Relaxed structures from a DFT study of SiH3(NMe2) adsorbed on Si(111), with one OH on each top Si atom

They can include metastable forms and reference structures, such as a clean host or a free molecule. Learned potentials proposed many of the starting structures, and made any amorphous part.

A slab (C2H27NO9Si55), relaxed in r2SCAN+rVV10 with the first 27 atoms held:
94
Lattice="11.531 0 0 -5.7655 9.9862 0 0 0 32" pbc="T T F"
H 1.922 1.11 5
H 5.765 1.11 5
H 9.609 1.11 5
H 0 4.439 5
H 3.844 4.439 5
H 7.687 4.439 5
H -1.922 7.768 5
H 1.922 7.768 5
H 5.765 7.768 5
Si 1.922 1.11 6.495
Si 5.766 1.11 6.495
Si 9.609 1.11 6.495
Si 0 4.438 6.495
Si 3.844 4.438 6.495
Si 7.687 4.438 6.495
Si -1.922 7.767 6.495
Si 1.922 7.767 6.495
Si 5.766 7.767 6.495
Si 0 0 7.28
Si 3.844 0 7.28
Si 7.687 0 7.28
Si -1.922 3.329 7.28
Si 1.922 3.329 7.28
Si 5.766 3.329 7.28
Si -3.844 6.657 7.28
Si 0 6.657 7.28
Si 3.844 6.657 7.28
Si 0.002 0.005 9.629
Si 7.681 0.007 9.629
Si 1.914 3.338 9.625
Si 5.775 3.339 9.629
Si 9.608 3.324 9.628
Si 0.015 6.657 9.632
Si 3.846 6.65 9.635
Si 7.676 6.657 9.634
Si -1.924 9.97 9.615
Si 3.844 2.211 10.337
Si 0 2.222 10.425
Si 7.688 2.222 10.434
Si -1.918 5.55 10.38
Si -3.846 8.877 10.421
Si -0.002 8.876 10.417
Si 3.84 8.877 10.389
Si 1.933 5.546 10.453
Si 5.762 5.548 10.46
Si 3.842 2.183 12.653
Si -1.91 5.52 12.718
Si 3.833 8.851 12.73
Si 0.005 2.196 12.786
Si 7.682 2.197 12.799
Si 1.946 5.515 12.828
Si 5.764 5.522 12.84
Si -3.848 8.855 12.78
Si -0.009 8.856 12.773
Si 1.954 1.097 13.526
Si 5.728 1.095 13.526
Si 9.613 1.063 13.539
Si -1.928 7.715 13.528
Si 1.919 7.753 13.546
Si 3.859 4.329 13.57
Si -0.006 4.417 13.55
Si 7.724 4.421 13.555
Si 5.746 7.764 13.553
O 9.634 0.874 15.205
O 2.051 1.077 15.193
O 5.615 1.07 15.192
O 3.868 3.904 15.173
O -0.073 4.353 15.221
O 7.832 4.382 15.224
O -1.94 7.52 15.195
O 1.91 7.743 15.218
O 5.702 7.793 15.227
H 2.305 1.927 15.574
H 5.252 1.885 15.562
H -0.144 5.214 15.648
H 8.147 5.207 15.611
H 1.943 8.617 15.622
H 5.557 8.672 15.596
H 9.664 1.696 15.707
H -1.97 8.341 15.699
H 4.024 4.529 15.943
H 5.99 6.142 16.991
H 3.78 7.065 17.019
H 6.269 4.464 17.476
N 4.262 5.098 17.557
H 2.41 6.101 17.559
C 5.698 5.365 17.701
C 3.464 6.313 17.743
H 4.519 2.529 17.931
H 2.263 3.465 17.956
Si 3.673 3.668 18.362
H 5.951 5.705 18.715
H 3.574 6.727 18.755
H 3.742 3.781 19.847

A slab (C2H27NO9Si55), relaxed in r2SCAN+rVV10 with the first 27 atoms held:
94
Lattice="11.531 0 0 -5.7655 9.9862 0 0 0 32" pbc="T T F"
H 1.922 1.11 5
H 5.765 1.11 5
H 9.609 1.11 5
H 0 4.439 5
H 3.844 4.439 5
H 7.687 4.439 5
H -1.922 7.768 5
H 1.922 7.768 5
H 5.765 7.768 5
Si 1.922 1.11 6.495
Si 5.766 1.11 6.495
Si 9.609 1.11 6.495
Si 0 4.438 6.495
Si 3.844 4.438 6.495
Si 7.687 4.438 6.495
Si -1.922 7.767 6.495
Si 1.922 7.767 6.495
Si 5.766 7.767 6.495
Si 0 0 7.28
Si 3.844 0 7.28
Si 7.687 0 7.28
Si -1.922 3.329 7.28
Si 1.922 3.329 7.28
Si 5.766 3.329 7.28
Si -3.844 6.657 7.28
Si 0 6.657 7.28
Si 3.844 6.657 7.28
Si 0.008 0.006 9.63
Si 7.684 0.006 9.629
Si 1.911 3.341 9.628
Si 5.777 3.335 9.623
Si 9.61 3.325 9.628
Si 3.839 6.648 9.632
Si 0.012 6.659 9.636
Si 7.676 6.661 9.632
Si -1.921 9.971 9.618
Si 3.844 2.214 10.334
Si -0.001 2.221 10.431
Si 7.691 2.222 10.431
Si 5.759 5.545 10.436
Si -1.924 5.551 10.383
Si -3.841 8.878 10.43
Si 0.003 8.878 10.425
Si 3.847 8.876 10.382
Si 1.926 5.548 10.464
Si 3.845 2.189 12.648
Si -1.934 5.522 12.721
Si 3.851 8.846 12.72
Si 0.003 2.198 12.795
Si 7.686 2.196 12.794
Si 1.926 5.521 12.846
Si 5.749 5.513 12.802
Si -3.837 8.858 12.794
Si 0.006 8.859 12.786
Si 1.96 1.106 13.527
Si 5.731 1.103 13.526
Si 9.611 1.054 13.537
Si -1.911 7.716 13.536
Si 5.761 7.742 13.535
Si 3.845 4.336 13.566
Si -0.036 4.421 13.555
Si 7.692 4.42 13.552
Si 1.943 7.764 13.558
O 9.602 0.837 15.201
O 2.081 1.134 15.194
O 5.616 1.112 15.193
O 3.873 3.93 15.176
O -0.152 4.375 15.223
O 7.729 4.371 15.222
O -1.885 7.513 15.201
O 5.735 7.682 15.206
O 1.996 7.797 15.228
H 2.462 1.96 15.521
H 5.339 1.97 15.543
H -0.486 5.191 15.614
H 7.735 5.235 15.648
H 5.596 8.532 15.638
H 2.253 8.65 15.599
H 9.611 1.649 15.72
H -1.816 8.328 15.71
H 3.865 4.598 15.921
H 1.725 4.446 17.071
H 1.892 6.202 17.067
H 4.007 7.756 17.421
N 3.646 5.151 17.561
C 2.183 5.292 17.591
H 3.606 3.054 17.702
H 5.972 6.33 17.825
H 5.155 3.794 18.128
Si 4.536 6.555 18.101
C 4.072 3.905 18.206
H 1.795 5.318 18.619
H 3.789 3.869 19.266
H 4.363 6.733 19.574

A slab (C2H27NO9Si55), relaxed in r2SCAN+rVV10 with the first 27 atoms held:
94
Lattice="11.531 0 0 -5.7655 9.9862 0 0 0 32" pbc="T T F"
H 1.922 1.11 5
H 5.765 1.11 5
H 9.609 1.11 5
H 0 4.439 5
H 3.844 4.439 5
H 7.687 4.439 5
H -1.922 7.768 5
H 1.922 7.768 5
H 5.765 7.768 5
Si 1.922 1.11 6.495
Si 5.766 1.11 6.495
Si 9.609 1.11 6.495
Si 0 4.438 6.495
Si 3.844 4.438 6.495
Si 7.687 4.438 6.495
Si -1.922 7.767 6.495
Si 1.922 7.767 6.495
Si 5.766 7.767 6.495
Si 0 0 7.28
Si 3.844 0 7.28
Si 7.687 0 7.28
Si -1.922 3.329 7.28
Si 1.922 3.329 7.28
Si 5.766 3.329 7.28
Si -3.844 6.657 7.28
Si 0 6.657 7.28
Si 3.844 6.657 7.28
Si 0.007 0.009 9.631
Si 7.685 0.005 9.627
Si -1.921 3.325 9.629
Si 1.91 3.34 9.627
Si 5.775 3.338 9.624
Si 3.843 6.65 9.634
Si 0.011 6.655 9.634
Si 7.674 6.659 9.636
Si -1.926 9.968 9.614
Si 3.843 2.211 10.326
Si -0.001 2.224 10.438
Si 7.689 2.221 10.423
Si -1.923 5.55 10.388
Si -3.845 8.877 10.434
Si 0 8.877 10.41
Si 3.848 8.877 10.385
Si 1.929 5.549 10.459
Si 5.758 5.546 10.454
Si 3.844 2.179 12.637
Si -1.927 5.519 12.728
Si 3.851 8.85 12.724
Si 0.003 2.202 12.805
Si 7.682 2.192 12.783
Si 1.934 5.523 12.838
Si 5.75 5.513 12.83
Si -3.841 8.855 12.8
Si 0 8.855 12.763
Si 1.959 1.105 13.529
Si 5.73 1.093 13.515
Si 9.606 1.059 13.538
Si -1.911 7.717 13.534
Si 1.934 7.769 13.541
Si 3.842 4.32 13.562
Si -0.021 4.429 13.565
Si 7.701 4.409 13.551
Si 5.755 7.747 13.558
O 9.581 0.857 15.203
O 2.088 1.139 15.195
O 5.623 1.074 15.181
O 3.837 3.866 15.16
O 7.762 4.327 15.22
O -0.1 4.41 15.236
O -1.871 7.528 15.201
O 5.721 7.726 15.231
O 1.952 7.819 15.21
H 2.456 1.973 15.518
H 5.34 1.92 15.552
H -0.399 5.244 15.617
H 5.688 8.6 15.637
H 2.183 8.683 15.573
H 9.539 1.675 15.711
H 7.814 5.18 15.665
H -1.771 8.347 15.699
H 3.887 4.487 15.943
H 2.481 6.491 17.178
H 4.147 7.043 17.303
H 1.961 4.131 17.436
H 6.391 5.672 17.505
N 3.877 4.981 17.604
H 5.857 3.286 17.704
C 3.411 6.365 17.735
H 3.23 3.004 17.939
C 2.86 4.025 18.051
Si 5.509 4.662 18.13
H 3.234 6.64 18.784
H 2.582 4.18 19.102
H 5.649 4.751 19.613

A slab (C2H27NO9Si55), relaxed in r2SCAN+rVV10 with the first 27 atoms held:
94
Lattice="11.531 0 0 -5.7655 9.9862 0 0 0 32" pbc="T T F"
H 1.922 1.11 5
H 5.765 1.11 5
H 9.609 1.11 5
H 0 4.439 5
H 3.844 4.439 5
H 7.687 4.439 5
H -1.922 7.768 5
H 1.922 7.768 5
H 5.765 7.768 5
Si 1.922 1.11 6.495
Si 5.766 1.11 6.495
Si 9.609 1.11 6.495
Si 0 4.438 6.495
Si 3.844 4.438 6.495
Si 7.687 4.438 6.495
Si -1.922 7.767 6.495
Si 1.922 7.767 6.495
Si 5.766 7.767 6.495
Si 0 0 7.28
Si 3.844 0 7.28
Si 7.687 0 7.28
Si -1.922 3.329 7.28
Si 1.922 3.329 7.28
Si 5.766 3.329 7.28
Si -3.844 6.657 7.28
Si 0 6.657 7.28
Si 3.844 6.657 7.28
Si 11.519 0.002 9.636
Si -1.915 3.337 9.632
Si 1.919 3.312 9.614
Si 5.765 3.333 9.627
Si -3.842 6.654 9.628
Si -0.011 6.669 9.628
Si 3.853 6.667 9.624
Si -1.909 9.984 9.633
Si 1.922 9.98 9.634
Si 1.922 5.54 10.329
Si 0 2.22 10.431
Si 3.844 2.22 10.41
Si 7.692 2.22 10.39
Si 5.768 5.55 10.422
Si -1.922 5.553 10.437
Si -3.844 8.879 10.386
Si 0.009 8.878 10.46
Si 3.837 8.875 10.453
Si 1.923 5.511 12.641
Si 7.696 2.193 12.732
Si -3.846 8.849 12.725
Si 0.005 2.2 12.795
Si 3.844 2.2 12.762
Si -1.918 5.532 12.804
Si 5.761 5.521 12.781
Si 3.831 8.843 12.828
Si 0.015 8.852 12.839
Si 1.934 1.06 13.531
Si 5.776 1.111 13.544
Si 0.039 4.434 13.529
Si 3.81 4.423 13.515
Si 7.685 4.391 13.539
Si 5.783 7.739 13.548
Si 9.605 1.091 13.557
Si 1.924 7.652 13.566
Si -1.94 7.758 13.564
O 1.97 0.869 15.198
O 9.586 1.068 15.23
O 5.782 1.156 15.214
O 7.657 4.201 15.205
O 3.707 4.402 15.182
O 0.164 4.459 15.195
O 1.923 7.204 15.165
O -2.021 7.737 15.235
O 5.845 7.658 15.217
H 0.529 5.292 15.524
H 9.565 1.943 15.636
H 5.981 2.025 15.582
H 3.428 5.248 15.556
H -2.305 8.575 15.619
H 2.064 1.688 15.698
H 7.617 5.023 15.707
H 5.92 8.512 15.658
H 2.002 7.828 15.944
H 0.665 9.888 17.168
H 8.11 0.412 17.281
H 0.089 7.537 17.46
H 4.55 8.997 17.51
N 2.025 8.346 17.596
H 3.976 6.617 17.695
C 1.593 9.742 17.722
H 1.337 6.388 17.962
C 0.992 7.419 18.066
Si 3.65 7.996 18.125
H 7.194 0.041 18.77
H 0.73 7.593 19.118
H 3.783 8.077 19.608
